Simulation summary

| compound | system | method | remark | bond length Cl-In [Å] | bond length Cl-Ni (to the surface) [Å] | height above the adsorbate-free surface's top heavy atom [Å] |
|---|---|---|---|---|---|---|
| clean NiSi(010) surface (indexed in Pnma with b as the shortest axis) | Cl atom (bonded to In, and to Ni of the surface) of intact adsorbed InCl3, coverage 0.89 per nm² | r2SCAN+rVV10 | the thin slab distorts; the surface is metastable, as it has a lower form; partly dissociated, with a bond stretched by over 18%; at best metastable, as a reacted form is lower | 2.48 | 2.34 | 2.5 |